crystal; symmetry; system; functional; density of states within about 0.2 eV of the Fermi level [states/eV per atom]
hexagonal NbWS₂Se₂; P6̄m2, #187; at 2 GPa; PBE+D3(BJ); 0.486